Computed values

According to BEEF-vdW on rescaled rev-vdW-DF2 geometries, atomic carbon occupying a subsurface interstice of the stepped Ru(10-15) facet (C coverage of 1.0 atoms/nm², most favorable site 2.15 to 4.3 Å beneath the surface) (remark: the same calculation in rev-vdW-DF2 missed its lab check on pure metals) has a carbon absorption energy from CH4 gas with release of 2 H2 to the gas phase (positive = endothermic) of 2.68 eV and an energy relative to adsorbed C of 1.49 eV.
At the BEEF-vdW on rescaled rev-vdW-DF2 geometries level, subsurface interstitial H under the Si/Ti-terminated C54-TiSi2(131) surface (axes a < b < c, 1.4 H atoms/nm², most stable site 2.15 to 4.3 Å deep) (remark: the same calculation in rev-vdW-DF2 missed its lab check on pure metals) shows a dissolution energy of hydrogen (reference: 0.5 H2 gas, negative means exothermic) of 0.64 eV and an energy relative to adsorbed H of 0.78 eV.
At the RPBE on rescaled rev-vdW-DF2 geometries level, subsurface Cl_i beneath Si/Ti-terminated Ti5Si3(0001) (2.1 Cl/nm², most stable site at depth ≤ 2.15 Å) (remark: the same calculation in rev-vdW-DF2 missed its lab check on pure metals; run without spin, though it may be magnetic) shows an E_abs of Cl (gas ref. HCl − 0.5 H2, exothermic negative) of 0.23 eV and an energy relative to adsorbed Cl of 2.50 eV.
At the rev-vdW-DF2 level, sulfur interstitial in the subsurface region of Nb(110) (S coverage of 1.6 atoms/nm², most favorable site 2.15 to 4.3 Å beneath the surface) (remark: this method missed its lab check on pure metals) shows an energy change on absorbing S from H2S(g) and releasing H2(g) (negative if energetically favourable) of -0.59 eV and an energy relative to adsorbed S of 2.77 eV.
According to RPBE on rescaled rev-vdW-DF2 geometries, an interstitial Cl atom beneath the NiAl(100) surface with Al termination (Cl coverage of 1.5 atoms/nm², most favorable site 2.15 to 4.3 Å beneath the surface) (remark: the same calculation in rev-vdW-DF2 missed its lab check on pure metals; the clean slab may be magnetic; a host atom moved far off its site; metastable, as a structure with a displaced host atom lies over 1 eV lower) has an E_abs of Cl (gas ref. HCl − 0.5 H2, exothermic negative) of 5.62 eV.
At the BEEF-vdW on rescaled rev-vdW-DF2 geometries level, subsurface interstitial P under the Mo(111) surface (1.9 P atoms/nm², most stable site 2.15 to 4.3 Å deep) (remark: the same calculation in rev-vdW-DF2 missed its lab check on pure metals; run without spin, though it may be magnetic; metastable, as a structure with a displaced host atom lies over 1 eV lower) shows a P absorption energy E_abs referenced to gas-phase PH3 − 3/2 H2 (negative values are exothermic) of 3.04 eV and an energy relative to adsorbed P of 5.48 eV.
At the RPBE on rescaled rev-vdW-DF2 geometries level, boron interstitial in the subsurface region of W(110) (1.8 B/nm², most stable site at depth ≤ 2.15 Å) (remark: the same calculation in rev-vdW-DF2 missed its lab check on pure metals) shows a B absorption energy E_abs referenced to gas-phase BH3 − 3/2 H2 (negative values are exothermic) of 0.22 eV and an energy relative to adsorbed B of 1.20 eV.
At the BEEF-vdW on rescaled rev-vdW-DF2 geometries level, subsurface interstitial F under the Ni-terminated δ-Ni2Si(100) surface (axes b < a < c, 1.9 F atoms/nm², most stable site 2.15 to 4.3 Å deep) (remark: the same calculation in rev-vdW-DF2 missed its lab check on pure metals; the clean slab may be magnetic; metastable, as a structure with a displaced host atom lies lower) shows an E_abs of F (gas ref. HF − 0.5 H2, exothermic negative) of 3.46 eV.